First-principles data

Task: estimate the Stillinger-Weber (force field) result for orthorhombic Hg2ZnTe3 (Imm2) (ε_[100] = -2.25%, uniaxial).
Answer: E(ε) − E(0) 2.486 meV atom⁻¹ and stress along the uniaxial loading direction (positive for tension) -1.062 GPa